Computed values

DFT (r2SCAN) run on K2YbHgF6 (C2) finished: average QTAIM atomic volume of K = 20.6 Å3, average QTAIM atomic volume of Yb = 12.5 Å3, average QTAIM atomic volume of Hg = 26.1 Å3, average QTAIM atomic volume of F = 17.0 Å3
DFT (r2SCAN) run on Li3GaAl2O6 (C2/m) finished: average QTAIM atomic volume of Li = 2.9 Å3, average QTAIM atomic volume of Ga = 6.7 Å3, average QTAIM atomic volume of Al = 3.1 Å3, average QTAIM atomic volume of O = 12.9 Å3
DFT (r2SCAN) run on Rb(H₂SO₄)(HSO₄) (P2₁/c) finished: average QTAIM atomic volume of Rb = 27.3 Å3, average QTAIM atomic volume of H = 1.3 Å3, average QTAIM atomic volume of S = 3.7 Å3, average QTAIM atomic volume of O = 17.4 Å3
DFT (r2SCAN) run on Sc₃O₂S₂ (C2/m) finished: average QTAIM atomic volume of Sc = 9.7 Å3, average QTAIM atomic volume of O = 14.3 Å3, average QTAIM atomic volume of S = 26.9 Å3
r2SCAN+rVV10 run on TcSCl₃ (P1) finished: average QTAIM atomic volume of Tc = 13.0 Å3, average QTAIM atomic volume of S = 25.1 Å3, average QTAIM atomic volume of Cl = 28.0 Å3
DFT (r2SCAN) run on barium gallium oxide (Ba₃Ga₄O₉) (P-1) finished: average QTAIM atomic volume of Ba = 26.4 Å3, average QTAIM atomic volume of Ga = 9.1 Å3, average QTAIM atomic volume of O = 16.9 Å3
r2SCAN+rVV10 run on sodium silver indium bromide (Na₂AgInBr₆) (R3) finished: average QTAIM atomic volume of Na = 9.6 Å3, average QTAIM atomic volume of Ag = 20.2 Å3, average QTAIM atomic volume of In = 15.4 Å3, average QTAIM atomic volume of Br = 37.4 Å3
r2SCAN+rVV10 run on lanthanum monoxide (P6₃/m) finished: average QTAIM atomic volume of La = 33.4 Å3, average QTAIM atomic volume of O = 16.5 Å3
r2SCAN+U run on lithium thallium neptunium iodide (LiTlNpI₆) (P-31c) finished: average QTAIM atomic volume of Li = 4.4 Å3, average QTAIM atomic volume of Tl = 34.6 Å3, average QTAIM atomic volume of Np = 21.5 Å3, average QTAIM atomic volume of I = 53.7 Å3
DFT (r2SCAN) run on PbSbO(PO₄) (P-1) finished: average QTAIM atomic volume of Pb = 21.5 Å3, average QTAIM atomic volume of Sb = 19.7 Å3, average QTAIM atomic volume of P = 2.8 Å3, average QTAIM atomic volume of O = 15.1 Å3
r2SCAN+rVV10 run on manganese iridium selenide (MnIrSe₄) (P2/m) finished: average QTAIM atomic volume of Mn = 10.5 Å3, average QTAIM atomic volume of Ir = 17.1 Å3, average QTAIM atomic volume of Se = 23.4 Å3
r2SCAN+rVV10 run on NaTl₂PS₄ (I-42m) finished: average QTAIM atomic volume of Na = 10.0 Å3, average QTAIM atomic volume of Tl = 28.4 Å3, average QTAIM atomic volume of P = 10.7 Å3, average QTAIM atomic volume of S = 30.1 Å3
DFT (r2SCAN) run on Zr3Cu4Ge4 (Immm) finished: average QTAIM atomic volume of Zr = 14.7 Å3, average QTAIM atomic volume of Cu = 13.3 Å3, average QTAIM atomic volume of Ge = 18.9 Å3
DFT (r2SCAN) run on iron zinc germanide (Fe₆ZnGe) (P-6m2) finished: average QTAIM atomic volume of Fe = 11.6 Å3, average QTAIM atomic volume of Zn = 12.4 Å3, average QTAIM atomic volume of Ge = 15.3 Å3
r2SCAN+rVV10 run on rubidium sodium lanthanum bromide (RbNa₂LaBr₆) (R3) finished: average QTAIM atomic volume of Rb = 29.2 Å3, average QTAIM atomic volume of Na = 9.6 Å3, average QTAIM atomic volume of La = 22.4 Å3, average QTAIM atomic volume of Br = 44.1 Å3
r2SCAN+rVV10 run on cesium tetrachloropalladate(II) (P4/mmm) finished: average QTAIM atomic volume of Cs = 37.1 Å3, average QTAIM atomic volume of Pd = 23.7 Å3, average QTAIM atomic volume of Cl = 32.0 Å3
r2SCAN+rVV10 run on AuGeTe₄ (C2/m) finished: average QTAIM atomic volume of Au = 22.7 Å3, average QTAIM atomic volume of Ge = 18.9 Å3, average QTAIM atomic volume of Te = 29.3 Å3
DFT (r2SCAN) run on lithium lanthanum europium sulfide (LiLaEuS₃) (C2/m) finished: average QTAIM atomic volume of Li = 4.0 Å3, average QTAIM atomic volume of La = 20.7 Å3, average QTAIM atomic volume of Eu = 20.6 Å3, average QTAIM atomic volume of S = 32.6 Å3
DFT (r2SCAN) run on lanthanum iridium silicide (La₂IrSi₃) (P6/mmm) finished: average QTAIM atomic volume of La = 21.7 Å3, average QTAIM atomic volume of Ir = 27.0 Å3, average QTAIM atomic volume of Si = 20.0 Å3
DFT (r2SCAN) run on PdAgZn₂ intermetallic (Fm-3m) finished: average QTAIM atomic volume of Pd = 17.8 Å3, average QTAIM atomic volume of Ag = 16.7 Å3, average QTAIM atomic volume of Zn = 12.1 Å3
r2SCAN+rVV10 run on C₈H₁₂Cl₂N₄Zn (P-1) finished: average QTAIM atomic volume of Zn = 11.0 Å3, average QTAIM atomic volume of C = 8.8 Å3, average QTAIM atomic volume of N = 13.8 Å3, average QTAIM atomic volume of H = 5.7 Å3, average QTAIM atomic volume of Cl = 33.1 Å3
r2SCAN+rVV10 run on Na3TlPa2Te6 (C2/m) finished: average QTAIM atomic volume of Na = 10.5 Å3, average QTAIM atomic volume of Tl = 30.9 Å3, average QTAIM atomic volume of Pa = 23.8 Å3, average QTAIM atomic volume of Te = 48.5 Å3
DFT (r2SCAN) run on Sc5Pt4Sn (P4/mmm) finished: average QTAIM atomic volume of Sc = 10.6 Å3, average QTAIM atomic volume of Pt = 25.7 Å3, average QTAIM atomic volume of Sn = 31.8 Å3
r2SCAN+rVV10 run on Tl₄PoCl₂ (I-42d) finished: average QTAIM atomic volume of Tl = 30.8 Å3, average QTAIM atomic volume of Po = 42.9 Å3, average QTAIM atomic volume of Cl = 29.2 Å3
r2SCAN+rVV10 run on Ba₃TeO₄Br₂ (Amm2) finished: average QTAIM atomic volume of Ba = 25.4 Å3, average QTAIM atomic volume of Te = 20.8 Å3, average QTAIM atomic volume of Br = 38.5 Å3, average QTAIM atomic volume of O = 15.3 Å3
r2SCAN+rVV10 run on C26H31NO4 (P1) finished: average QTAIM atomic volume of C = 9.0 Å3, average QTAIM atomic volume of H = 6.4 Å3, average QTAIM atomic volume of O = 14.6 Å3, average QTAIM atomic volume of N = 10.4 Å3
DFT (r2SCAN) run on Fe2CoCuN (P4/mmm) finished: average QTAIM atomic volume of Fe = 10.5 Å3, average QTAIM atomic volume of Co = 10.9 Å3, average QTAIM atomic volume of Cu = 13.4 Å3, average QTAIM atomic volume of N = 8.2 Å3
DFT (r2SCAN) run on La₂Rh₅Ga₄ intermetallic (Fmmm) finished: average QTAIM atomic volume of La = 21.9 Å3, average QTAIM atomic volume of Rh = 20.4 Å3, average QTAIM atomic volume of Ga = 14.7 Å3
r2SCAN+rVV10 run on C₁₃H₁₆O₂ (P2₁) finished: average QTAIM atomic volume of C = 8.2 Å3, average QTAIM atomic volume of H = 6.8 Å3, average QTAIM atomic volume of O = 16.6 Å3
r2SCAN+rVV10 run on thallium scandium chloride (TlScCl₄) (P2/c) finished: average QTAIM atomic volume of Tl = 31.2 Å3, average QTAIM atomic volume of Sc = 9.7 Å3, average QTAIM atomic volume of Cl = 32.4 Å3
DFT (r2SCAN) run on Ba₂GeSi (Amm2) finished: average QTAIM atomic volume of Ba = 31.1 Å3, average QTAIM atomic volume of Ge = 33.9 Å3, average QTAIM atomic volume of Si = 33.3 Å3
DFT (r2SCAN) run on yttrium titanium carbide (YTiC₂) (P6₃/mmc) finished: average QTAIM atomic volume of Y = 14.1 Å3, average QTAIM atomic volume of Ti = 9.4 Å3, average QTAIM atomic volume of C = 14.0 Å3